Simulation summary

r2SCAN ΔSCF on r2SCAN+rVV10 geometries predicts that a Mo atom (in ClMoO2; bonded to 2 O and Cl, and to O of the surface) of reacted MoO2Cl2 (split into ClMoO2 (on O and Y) and Cl (on Y)) on fluorinated (111) surface of cubic bixbyite Y2O3 with 3.1 bridging F atoms per nm² (θ = 0.52 nm⁻²) (remark: not checked against measurements; other products may be lower; less sure for a transition metal in a compound) has a ΔEB(Mo 3d5/2), initial-state part (vs. Mo bound to 2 O and 2 Cl in gas-phase MoO2Cl2) of -0.65 eV.